DFT results

At the HSE06 level, MnAlSn (Pnma) (-1.6% biaxial strain in the (001) plane) (remark: without LO-TO splitting) shows an ω<sub>max</sub>(Γ) of 387 cm^-1.
At the r²SCAN level, indium aluminum phosphide (In<sub>3</sub>AlP<sub>4</sub>) (#160) (+2.25% [11-20]/[0001] shear strain) (remark: without LO-TO splitting) shows an ω<sub>max</sub>(Γ) of 437 cm^-1.